{"formula": "La3GaO6", "sg": "Cmc21", "case": "(110) surface", "xc": "r2SCAN", "ΔE_ads of undissociated H₂ at the r²SCAN level [eV]": -0.12}
{"formula": "BiAlSe3", "sg": "Ama2", "case": "neutral Se vacancy, Se-rich", "xc": "r2SCAN+D4", "formation energy [eV]": 2.68}
{"formula": "Cr15Ta16PoO88", "sg": "R3m", "xc": "r2SCAN+rVV10", "volume [Å³ per atom]": 14.2}
{"formula": "PdAl₈Si₇O₂₈", "sg": "P1, no. 1", "xc": "r2SCAN", "shear modulus [GPa]": 76, "Young's modulus [GPa]": 190}
{"formula": "hexagonal Pd₂Si", "case": "hydrogen at an interstitial site", "xc": "r2SCAN", "H binding energy (one added atom) [eV]": -0.64, "volume occupied by a single inserted H atom [Å^3]": 4.8, "change in total magnetization of the cell upon insertion of one H atom [μB]": 0.00}
{"formula": "CdZnTe₂(110)", "sg": "I-42d, no. 122", "xc": "band alignment in G0W0 (on r2SCAN's bands)", "G₀W₀ ionization energy (IE) of the lowest-energy facet [eV]": 6.24, "electron affinity from one-shot GW [eV]": 4.18}
{"formula": "Zr₂Zn₃Ga(111)", "sg": "Fmmm, no. 69", "xc": "r2SCAN", "remark": "on (111), next to Zn and Zr", "r2SCAN dissociative adsorption energy of CH₄ (adjacent fragments) [eV]": -0.35}
{"formula": "EuNi4As2", "sg": "P42/mnm", "xc": "r2SCAN+rVV10", "crystal elongation from the Wulff construction": 1.02, "Wulff shape flatness": 1, "average surface energy γ_avg of the Wulff particle [J/m^2]": 1.531, "energy of formation of a 5 nm nanocrystal [eV/atom]": -0.396, "equilibrium morphology sphericity": 0.96}
{"formula": "NaPd₂Te₃", "sg": "P-3m1, no. 164", "xc": "r2SCAN+rVV10", "density ρ [g/cc]": 6.55, "E_hull (compound itself excluded from the hull) [meV/atom]": 39, "atomisation energy per atom [eV/atom]": 3.43, "D(EF) [per eV per atom]": 0.03}
{"formula": "CuGeAsS", "sg": "Pmm2, no. 25", "xc": "r2SCAN", "density ρ [g/cc]": 4.98, "atomisation energy per atom [eV/atom]": 3.55, "D(EF) [per eV per atom]": 0.198}
{"formula": "NiCoV₄O₁₂", "sg": "C2, no. 5", "xc": "r2SCAN+U", "volume [Å³ per atom]": 13.2}
{"formula": "In₁₅SbTe₈Se₁₆", "sg": "Cm, no. 8", "xc": "HSEsol", "magnetization M [μB/atom]": 0.00}
{"formula": "LiCuIn₂Se₄", "sg": "I-4, no. 82", "xc": "HSE06+D3", "magnetization M [μB/atom]": 0.00}
{"formula": "KBa(10-14)", "sg": "R-3m, no. 166", "xc": "r2SCAN", "E_vac − EF [eV]": 2.45}
{"formula": "MnCuAs", "sg": "Pnma, no. 62", "case": "beryllium at an interstitial site", "xc": "r2SCAN", "remark": "may include the filling of a band", "Be binding energy (one added atom) [eV]": -2.29}
{"formula": "HgCd4Se5", "sg": "R3m", "xc": "HSE06 with spin-orbit coupling where it matters, at 300 K", "HSE06 density-of-states hole mass mdh [m₀]": 0.73}
{"formula": "RePt₈(100)", "sg": "I4/mmm, no. 139", "xc": "r2SCAN", "surface energy [J/m^2]": 1.97}
{"formula": "BaSrV₄N₈", "sg": "P-31m, no. 162", "xc": "r2SCAN", "electronic dielectric permittivity εel (r2SCAN meta-GGA)": 7.61}
{"formula": "Zr₄O₅N₂", "sg": "I4cm, no. 108", "xc": "r2SCAN+rVV10", "STH level depth [eV]": 0.65, "energy gain upon hole self-trapping [eV]": 0.225}
{"formula": "BiScTe₃", "sg": "R3m, no. 160", "xc": "r2SCANh", "volume [Å³ per atom]": 33.1}
{"formula": "HfRh4In3", "sg": "I4/mmm", "xc": "r2SCAN+rVV10", "ΔHf [eV/atom]": -0.72}
{"formula": "In₃₂BP₃₁", "sg": "P-43m, no. 215", "xc": "r2SCAN+rVV10", "density ρ [g/cc]": 4.77, "E_hull (compound itself excluded from the hull) [meV/atom]": 51, "atomisation energy per atom [eV/atom]": 3.43, "D(EF) [per eV per atom]": 0.23}
{"formula": "Ba3PdCd3", "sg": "Imm2", "xc": "PBEsol", "calculated band-gap energy [eV]": 0.00}
{"formula": "Ca₂Hf₇O₁₆", "sg": "R-3, no. 148", "xc": "r2SCAN", "crystal elongation from the Wulff construction": 1.19, "Wulff shape flatness": 1, "area fraction of the dominant facet family in the Wulff shape [%]": 80, "average surface energy γ_avg of the Wulff particle [J/m^2]": 1.13, "energy of formation of a 5 nm nanocrystal [eV/atom]": -3.618, "equilibrium morphology sphericity": 0.847}